Calculated properties

AgAl<sub>4</sub> (R-3m, No. 166), uniaxial [11-20] strain of -1%
functional: r²SCAN
volume: 16.1 Å³ per atom